First-principles data

According to transition-state theory on optB88-vdW//r2SCAN+rVV10, the reaction O-[C8H11O2Si]* + Hf(NMe2)4 → O-Hf(NMe2)3* + [C8H11O2Si]NMe2 (Hf(NMe2)4 = tetrakis(dimethylamido)hafnium) at a full inhibitor layer of trimethoxy(phenyl)silane (bound by SiPh(OMe)3 + H* → SiC8H11O2* + CH4O; 2.1 per nm²), less one molecule per cell, on amorphous SiO2 surface with an OH density of 4.1 nm⁻² (1.45 nm² cell, gas at 10 Pa) (remark: not checked against measurements; from a constrained structure, not a true saddle; one patch of a glass that a learned potential made; the reference layer relaxed to a lower form; the slab has a lower form; with estimated vibrations) has a log10 of the net rate per site in s⁻¹ at 150 °C, ignoring competing reactions of -3.3, a log10 of the net rate per site in s⁻¹ at 250 °C, ignoring competing reactions of -3.4 and a log10 of the net rate per site in s⁻¹ at 350 °C, ignoring competing reactions of -3.5.